Computed values

Within r²SCAN, Al2YLuO6 [P21/m] is found to have a cell volume per atom of 10.1 Å³ per atom.

Within r²SCAN, rhombohedral Ti$_{3}$NbC$_{2}$N$_{2}$ [R$\bar{3}$m] is found to have a net magnetic moment μ of 0.00 μB/atom.